First-principles data

optPBE-vdW predicts that a (10-11)-oriented surface of trigonal SnTe<sub>2</sub> [P-3m1] (9.3 Å thick) has a density of states N(E) averaged over approximately E<sub>F</sub> ± 0.2 eV of 0.801 states/eV per atom.